First-principles data

Task: estimate the HSE06+D3(BJ) result for the point defect Hf(Zr) (site 2 of 2) in Zr2WMoS8 (Pm) (substituted fraction x = 1/8).
Answer: D(E) averaged from about 0.4 eV below to about 0.4 eV above EF 0.349 states/eV per atom

Task: estimate the MACE-MPA-0 (machine-learned potential) result for Ti2V2Si3 (C2/m).
Answer: polycrystalline shear modulus in the Voigt-Reuss-Hill approximation 69.68 GPa, Young's modulus E in the Hill approximation 181.3 GPa, maximum zone-centre vibrational frequency of the computational cell 356.5 1/cm, isotropic Poisson ratio (VRH) 0.301, vL (polycrystal) 7.120 km s⁻¹ and shear sound speed (polycrystalline) 3.800 km s⁻¹

Task: estimate the DFT-PBEsol result for RbKS (010) (Pnma) (9.9 Å thick film).
Answer: calculated smallest valence-to-conduction band gap at the same k-point 1.806 eV

Q: What does hybrid DFT (HSE06) give for Pt2Cu (001) (I4/mmm) (11.2 Å thick film)?
A: The E_vac − EF is 5.87 eV.

Task: estimate the WC result for the point defect Pb(Sb) (site 1 of 2) in Sc8BiSb5 (I-4) (substituted fraction x = 1/10) (remark: doubtful: it includes the strain energy of another functional's geometry).
Answer: ΔE_sub 1.07 eV

Task: estimate the r2SCAN+D3(BJ)-ATM result for Y3ScAg2 (101) (P4/mmm) (17.0 Å thick film).
Answer: γ_surf 1.31 J/m2

Task: estimate the HSE06+D3(BJ) result for the point defect Sn(i)^{0} in HfSn3S6Se2 (P3m1) (36-atom supercell).
Answer: calculated largest spacing between adjacent energy levels near the Fermi level 0.603 eV and calculated HOMO-LUMO gap 0.000 eV

In experiments on PaO2 (Fm-3m), a = 5.505 Å and the density is 10.472 g/cm³ (fcc).
Task: estimate the DFT (r2SCAN) result for fluorite protactinium dioxide.
Answer: a 5.437 Å, calculated density 10.87 g cm⁻³, average nearest-neighbor distance 2.354 Å and minimum interatomic distance 2.354 Å

Q: What does r2SCAN+D3(BJ)-ATM give for Hf substituting for In (site 2 of 5) in In5Al2PAs6 (Imm2) (1 in 10)?
A: The ΔE_sub is 0.44 eV.

Task: estimate the revTPSS result for a neutral W-on-Al antisite (site 3 of 3) in WRu6Al5 (Cmmm) (36-atom cell).
Answer: D(E) averaged from about 0.4 eV below to about 0.4 eV above EF 0.424 states/eV per atom

Task: estimate the OFR2 result for Cr12SnSi3 (Fm-3) (remark: doubtful: it includes the strain energy of another functional's geometry).
Answer: E_form -0.15 eV/atom

Q: What does optB88-vdW give for the (11-20) surface of HfZr2NbN4 (R-3m) (6.4 Å film)?
A: The D(E) averaged from about 0.2 eV below to about 0.2 eV above EF is 0.537 states/eV per atom.

Q: What does hybrid DFT (HSE06) give for Mg8TaNb3O18 (P3)?
A: The excess enthalpy over a mechanical mixture of P-3c1 Mg4Ta2O9 and P-3c1 Mg4Nb2O9 is -0.170 meV atom⁻¹.

Q: What does DFT (LDA) give for a neutral In-on-Ag antisite in SrAgIn2 (Cmcm) (32-atom cell, from the pure elements) (remark: doubtful: it includes the strain energy of another functional's geometry)?
A: The ΔEf is -0.20 eV.

Q: What does HSE06+D3(BJ) give for the point defect V(Br)^{0} in tetragonal bismuth oxybromide (P4/nmm) (24-atom supercell) (remark: doubtful)?
A: The net spin magnetisation per cell is 0.250 μ_B and the highest spin moment of any atom is 0.016 μ_B.

Q: What does hybrid DFT (HSE06) give for Mg2LaAu4Zn (10-10) (R-3m) (6.5 Å thick film)?
A: The E_vac − EF is 3.47 eV.

Task: estimate the hybrid DFT (HSE06) result for the point defect Si(Pt)^{0} (site 4 of 4) in TiPt4Pd3Si8 (Pm) (relative to the pure elements, supercell of 32 atoms) (remark: doubtful: it includes the strain energy of another functional's geometry).
Answer: ΔEf 3.24 eV

Q: What does GAM give for ScNiSn (100) (Pnma) (13.2 Å thick film) (remark: doubtful: it includes the strain energy of another functional's geometry)?
A: The γ_surf is 1.58 J/m2.

Task: estimate the hybrid DFT (HSE06) result for a thin film exposing the (010) face of TiVO4 (~8 Å thick ({100} of the parent tetragonal lattice)).
Answer: highest spin moment of any atom 0.829 μ_B

Task: estimate the DFT-PBEsol result for Rh2Co3 (101) (I4/mmm) (10.3 Å thick film).
Answer: average nearest-neighbor distance 2.426 Å, extent of the slab's atomic coordinates along the surface normal 9.319 Å and minimum interatomic distance 2.312 Å

Task: estimate the DFT (r2SCAN) result for a two-dimensional crystal of Y2GeCl2 (R-3m) (1 ML).
Answer: electron affinity (EA) 4.01 eV

Q: What does DFT (r2SCAN) give for the (11-20) surface of VSnO2 (R-3m) (7.6 Å film)?
A: The magnetic moment per atom is 0.38 μB per atom.

Q: What does PBEsol+DMFT give for Fe8Si (110) (I4/mmm) (10.3 Å thick film)?
A: The highest long-lived on-site d-electron moment in the paramagnetic (PM) phase is 2.123 μ_B and the maximum equal-time d-shell moment is 2.526 μ_B.

Q: What does DFT (r2SCAN) give for TaGe (P2_13)?
A: The a is 5.109 Å, the calculated density is 12.63 g cm⁻³, the average nearest-neighbor distance is 2.587 Å and the minimum interatomic distance is 2.587 Å.

Q: What does DFT-PBEsol give for Ag2Cu3In (010) (Cm) (7.6 Å thick film)?
A: The average nearest-neighbor distance is 2.507 Å, the extent of the slab's atomic coordinates along the surface normal is 6.524 Å and the minimum interatomic distance is 2.397 Å.

Q: What does DFT (r2SCAN) give for In5GaP4Sb2 (C222)?
A: The calculated largest spacing between adjacent energy levels near the Fermi level is 0.382 eV and the calculated HOMO-LUMO gap is 0.382 eV.

Task: estimate the PET-OMat-S (machine-learned potential) result for Cu3AgZn2Sn2S8 (P1).
Answer: shear sound speed (polycrystalline) 2.239 km s⁻¹ and elastic Debye temperature θD 270.2 K

Q: What does DFT (r2SCAN) give for the point defect Nb(In) (site 2 of 2) in indium vanadate-I (substituted fraction x = 1/4)?
A: The ΔE_sub is -2.06 eV.

Q: What does optB88-vdW give for the point defect In(Al) (site 1 of 6) in RhCu3Al6 (P3m1) (substituted fraction x = 1/18) (remark: doubtful: it includes the strain energy of another functional's geometry)?
A: The ΔE_sub is 0.75 eV.

Task: estimate the DFT-PBEsol result for Cd substituting for Li in LiNb3O8 (P21/m) (1 in 4) (remark: doubtful: it relaxed to a cell whose proportions differ from the given one's by over 8%).
Answer: ΔE_sub 3.29 eV

Task: estimate the hybrid DFT (HSE06) result for a neutral Se vacancy (site 2 of 2) in Sc5BiSe4 (Immm) (30-atom cell, from the pure elements) (remark: doubtful: it includes the strain energy of another functional's geometry).
Answer: ΔEf 4.12 eV

Q: What does DFT (LDA) give for CoNiAs (110) (F-43m) (5.7 Å thick film) (remark: doubtful: it includes the strain energy of another functional's geometry)?
A: The γ_surf is 1.70 J/m2.